{"compound": "HfS2", "space_group": "Pa-3", "method": "vdW-DF2", "V/N [A^3/atom]": 22.0}